Calculated properties

crystal, case, method, remark, ΔG‡ component at 25 °C from the electronic energy in vacuum [kJ/mol], contribution of implicit solvation to the free energy of activation at 25 °C [kJ/mol], zero-point correction to the Gibbs free energy barrier at 25 °C [kJ/mol], "ΔH‡_thermal (25 °C, excl. ZPE) [kJ/mol]", entropic contribution (−TΔS‡) to the Gibbs free energy of activation at 25 °C [kJ/mol]
aqueous cleavage of the Hf-O bond of Hf(OH)3-OAl(OH)2(H2O) (a cluster model of doped or mixed HfO2) by HCl, "3 extra explicit H2O, [preassociated etchant] = 1 M, via initial coordination of the entering group to the metal", ωB97M-V/SMD//B3LYP-D4, "this method missed its lab check; the metal has fewer neighbors than in many solids, so may react far more easily than its film; the metal may hold too few waters; ωB97M-V's barriers on metals are below measured ones; forms with a further bridge, which can be much lower, were left out", 26.8, 12.8, 8.4, -7.0, 15.5
neutral hydrolysis of the Nb–N bond of NbO(OH)2-NHNbO(OH)2 (a model cluster for the oxidized niobium nitride surface) in water, "hydrolysis pathway, in pure water, 3 extra water molecules treated explicitly", ωB97M-V/SMD//B3LYP-D4, "this method missed its lab check; the metal has fewer neighbors than in many solids, so may react far more easily than its film; the metal may hold too few waters; ωB97M-V's barriers on metals are below measured ones; forms with a further bridge, which can be much lower, were left out", -3.0, 31.2, -3.7, 0.2, -0.6
aqueous oxidation of the Si-Si bond of SiF-Si under the dimer of a nine-atom cage cut from Si(100) and capped with H (a cluster model of silicon) by HO2⁻, "microsolvated by 3 additional H2O, c(etchant) = 1 mol/L, oxidation in multiple steps", ωB97M-V/SMD//B3LYP-D4, this method missed its lab check, -111.1, 78.0, 3.6, 3.9, 46.7
HF attack on a Ga(OH)2(H2O)-AsH2 cluster representing GaAs with Ga–As bond rupture in aqueous medium, "pathway with the entering group first bound to the metal, at 1 M etchant with 3 more explicit waters", ωB97M-V/SMD//B3LYP-D4, "this method missed its lab check; the metal has fewer neighbors than in many solids, so may react far more easily than its film; the metal may hold too few waters; ωB97M-V's barriers on metals are below measured ones", 111.1, -26.1, -10.5, -3.7, 9.7
reaction in which aqueous peracetic acid oxidizes the silicon–hydrogen bond of the Si(GeH3)3-H cluster model for SiGe, "+3 explicit H2O, 1 M etchant, 1-step oxidation", ωB97M-V/SMD//B3LYP-D4, "this method missed its lab check; B3LYP-D4 and ωB97M-V disagree, so the saddle may be misplaced; probably too high, as this functional overestimates saddles with a long O-O bond", 115.1, -22.0, -4.3, 2.5, 49.8
aqueous oxidation of the Si-Si bond of SiH(OSiH3)2-SiH3 (a cluster model of silicon's native oxide) by H2O2, "microsolvated by 3 additional H2O, c(etchant) = 1 mol/L, oxidation in multiple steps", ωB97M-V/SMD//B3LYP-D4, this method missed its lab check, -8.4, 49.9, 4.1, -5.1, 66.5
aqueous cleavage of the Si-O bond of Si(OCH3)2(CH2OC(O)(C(CH3)(=CH2)))-OCH3 by OH⁻, "1 M etchant, 3 more waters treated explicitly, associative channel", ωB97M-V/SMD//B3LYP-D4, this method missed its lab check, -47.4, 32.5, 9.1, -2.8, 62.7
H3PO4-aided reaction of Si(NH2)3-NHSi(NH2)3 (SiN cluster model) with liquid water to break the Si-N bond, "1 M etchant, 3 more waters treated explicitly, associative channel", ωB97M-V/SMD//B3LYP-D4, "this method missed its lab check; probably overstates the barrier, as another protonated group would leave first; ωB97M-V's Si-N barriers are far below those from measured etch rates", 27.9, 30.8, -15.6, 0.7, -2.5
"Si(CH3)(OH)2-OSiH3 + H2O reaction (aqueous, HF-assisted, Si-O cleavage, low-k OSG cluster model)", "3 additional explicit water molecules, 1 M etchant, direct pathway without adduct formation", ωB97M-V/SMD//B3LYP-D4, this method missed its lab check, 46.4, -14.9, 4.4, -5.8, 66.3
the aqueous cleavage of the Si-O bond of Si(OSiH3)F2-OSiH3 (a cluster model of SiO2) by HO2⁻ (keeping its O-O bond), "3 further explicit waters, etchant at 1 mol/L, associative path", ωB97M-V/SMD//B3LYP-D4, this method missed its lab check, 132.3, -58.6, -12.0, -6.5, 15.6
breaking of the Si–C bond in Si(CH2SiH3)F2-CH2SiH3 (model cluster for SiC or SiCO) by aqueous HF, "1 M etchant, 3 more waters treated explicitly, associative channel", ωB97M-V/SMD//B3LYP-D4, this method missed its lab check, 118.2, -15.5, 0.5, -0.8, 54.3
Ge–Ge bond cleavage in the SiGe cluster model Ge(GeH3)(SiH3)(OH)-GeH3 by F⁻ in aqueous solution, "3 additional explicit water molecules, 1 M etchant, direct pathway without adduct formation", ωB97M-V/SMD//B3LYP-D4, this method missed its lab check; ωB97M-V's barriers for Ge and SiGe are far above those from measured etch rates, 5.9, 78.8, -8.5, -0.6, 56.6
aqueous cleavage of the Si-N bond of Si(NHSiH3)2F-NHSiH3 (a cluster model of silicon nitride) by HO2⁻ (keeping its O-O bond), "1 M etchant, 3 more waters treated explicitly, associative channel", ωB97M-V/SMD//B3LYP-D4, this method missed its lab check; ωB97M-V's Si-N barriers are far below those from measured etch rates, 119.6, -60.0, -12.2, 3.8, -11.3
"aqueous Ge(OH)F2-OGe(OH)3 + HF2⁻ reaction (Ge–O cleavage, GeO2 cluster model)", "1 M etchant, 3 more waters treated explicitly, associative channel", ωB97M-V/SMD//B3LYP-D4, this method missed its lab check, 2.4, 40.3, -3.5, 0.2, -0.5
acetic acid-induced Ge–O scission in Ge(OH)3-OGe(OH)3 (a cluster mimicking GeO2) in aqueous medium, "1 M etchant, 3 more waters treated explicitly, associative channel", ωB97M-V/SMD//B3LYP-D4, this method missed its lab check, -21.5, -11.8, 15.1, -8.5, 75.2
"reaction Ga(OH)2(H2O)-OGa(OH)2(H2O) + HO2⁻ (aq, Ga-O cleavage, anion O-O bond kept, Ga2O3 cluster model)", "pathway with the entering group first bound to the metal, at 1 M etchant with 3 more explicit waters", ωB97M-V/SMD//B3LYP-D4, "this method missed its lab check; the metal has fewer neighbors than in many solids, so may react far more easily than its film; the metal may hold too few waters; ωB97M-V's barriers on metals are below measured ones; forms with a further bridge, which can be much lower, were left out", 49.8, -9.2, 0.3, -1.3, 2.4
the aqueous cleavage of the Ge-Ge bond of GeH2(GeH3)-GeH3 (a cluster model of germanium) by water (helped by ethylenediamine), "3 further explicit waters, etchant at 1 mol/L, direct path with no adduct", ωB97M-V/SMD//B3LYP-D4, this method missed its lab check; ωB97M-V's barriers for Ge and SiGe are far above those from measured etch rates, 78.0, 10.2, -10.0, 2.0, 49.1
wet-etch step in which aqueous OH⁻ breaks the Si-O bond of the SiGe oxide model Si(OH)3-OGe(OH)3, "1 M etchant, 3 more waters treated explicitly, associative channel", ωB97M-V/SMD//B3LYP-D4, this method missed its lab check, 54.9, -10.4, -1.2, -4.1, 9.1
the aqueous cleavage of the Si-N bond of Si(NHSiH3)(NH2)2-NH2 (a cluster model of silicon nitride) by H3PO4, "3 further explicit waters, etchant at 1 mol/L, associative path", ωB97M-V/SMD//B3LYP-D4, this method missed its lab check; ωB97M-V's Si-N barriers are far below those from measured etch rates, 38.0, -1.7, 0.3, -0.8, 2.1
the aqueous cleavage of the Si-Sb bond of SiH2(OH)-SbH2 (a cluster model of antimony-doped silicon) by HF, "3 further explicit waters, etchant at 1 mol/L, associative path", ωB97M-V/SMD//B3LYP-D4, this method missed its lab check, 23.0, -21.8, 3.2, -1.4, 52.7
attack of aqueous HF on Ge(SiH3)3–H (molecular model of SiGe) with Ge–H bond rupture, "3 additional explicit water molecules, 1 M etchant, direct pathway without adduct formation", ωB97M-V/SMD//B3LYP-D4, this method missed its lab check; ωB97M-V's barriers for Ge and SiGe are far above those from measured etch rates, 188.7, -76.0, -8.3, 4.8, 40.0
attack of HF2⁻ on Si(OH)3-OTi(OH)3 (a cluster representing titanium silicate) that breaks the Si–O bond in water, "1 M etchant, 3 more waters treated explicitly, associative channel", ωB97M-V/SMD//B3LYP-D4, "this method missed its lab check; the metal has fewer neighbors than in many solids, so may react far more easily than its film; the metal may hold too few waters; forms with a further bridge, which can be much lower, were left out", 13.5, 26.3, 3.5, -4.8, 10.9
"GeH(SiH3)(OH)-SiH3 + CH3C(O)OOH reaction in water (Ge-Si bond oxidation, cluster model of SiGe)", "microsolvated by 3 additional H2O, c(etchant) = 1 mol/L, oxidation in multiple steps", ωB97M-V/SMD//B3LYP-D4, this method missed its lab check; ωB97M-V's barriers for Ge and SiGe are far above those from measured etch rates, 45.7, -30.2, 3.7, -2.6, 59.5
Si–Si bond cleavage in the SiGe cluster model SiH2(OH)-Si(SiH3)(GeH3)2 by F⁻ in aqueous solution, "1 M etchant, 3 more waters treated explicitly, associative channel", ωB97M-V/SMD//B3LYP-D4, this method missed its lab check, -127.2, 111.9, 8.3, -0.6, 56.4
the aqueous cleavage of the Si-N bond of Si(OH)F2-NHSiH3 (a cluster model of silicon nitride) by HF, "3 further explicit waters, etchant at 1 mol/L, associative path", ωB97M-V/SMD//B3LYP-D4, this method missed its lab check; ωB97M-V's Si-N barriers are far below those from measured etch rates, -14.0, -7.9, 4.3, -1.6, 53.9
aqueous cleavage of the Si-O bond of Si(C(CH3)3)(OH)2-OSiH3 (a cluster model of a low-k film or a silane's monolayer) by OH⁻, "1 M etchant, 3 more waters treated explicitly, associative channel", ωB97M-V/SMD//B3LYP-D4, this method missed its lab check, 65.6, 1.6, 1.2, -4.3, 10.1
aqueous cleavage of the Si-N bond of Si(OH)2-NH in the ring Si(OH)2NH(SiH2NH)2 (a cluster model of silicon nitride) by F⁻, "1 M etchant, 3 more waters treated explicitly, associative channel", ωB97M-V/SMD//B3LYP-D4, this method missed its lab check; ωB97M-V's Si-N barriers are far below those from measured etch rates, -76.3, 71.1, 8.9, -7.5, 72.4
aqueous cleavage of the Sn-O bond of Sn(CH3)(OH)2-OSn(OH)2CH3 (a cluster model of a tin-oxo resist) by HF2⁻ with NH4⁺, "3 extra explicit H2O, [preassociated etchant] = 1 M, via initial coordination of the entering group to the metal", ωB97M-V/SMD//B3LYP-D4, "this method missed its lab check; the metal has fewer neighbors than in many solids, so may react far more easily than its film; the metal may hold too few waters; ωB97M-V's barriers on metals are below measured ones; forms with a further bridge, which can be much lower, were left out", 76.8, -31.0, -3.2, 0.1, -2.2
Ge-Si bond oxidation in an aqueous medium with HO2⁻ as the oxidant (SiGe represented by a GeH2(SiH3)-SiH3 cluster), "microsolvated by 3 additional H2O, c(etchant) = 1 mol/L, oxidation in multiple steps", ωB97M-V/SMD//B3LYP-D4, this method missed its lab check; ωB97M-V's barriers for Ge and SiGe are far above those from measured etch rates, -89.7, 81.6, 3.2, 1.8, 47.2
"aqueous SiF3-OSi(NH2)3 + HF reaction (Si–O cleavage, silicon oxynitride cluster model)", "1 M etchant, 3 more waters treated explicitly, associative channel", ωB97M-V/SMD//B3LYP-D4, this method missed its lab check, 108.7, -78.0, -5.5, -6.8, 15.3
aqueous cleavage of the B-O bond of B(OH)2-OSi(OH)3 (a cluster model of borosilicate glass) by water (helped by NH4⁺), "1 M etchant, 3 more waters treated explicitly, associative channel", ωB97M-V/SMD//B3LYP-D4, this method missed its lab check, -30.6, 30.9, 2.4, -7.0, 70.2
"aqueous cleavage of the Ga-O bond of Ga(OH)2(H2O)-OZn(OH)(H2O)2 (a cluster model of an oxide of In, Ga, Zn or Sn, such as IGZO or ITO) by OH⁻", "3 extra explicit H2O, [etchant] = 1 M, hydrolysis pathway", ωB97M-V/SMD//B3LYP-D4, "this method missed its lab check; the metal has fewer neighbors than in many solids, so may react far more easily than its film; the metal may hold too few waters; ωB97M-V's barriers on metals are below measured ones; forms with a further bridge, which can be much lower, were left out", 44.8, -7.7, -1.6, -1.4, 3.1